Computed values

crystal	space group	functional	result
GaZn8Ni6	R-3	r²SCAN	enthalpy of formation -0.2 eV/atom
Ga4N2PAs	Cm	PBEsol	near-Fermi-level density of states (DOS, window half-width ≈ 0.2 eV) 0.111 states/eV per atom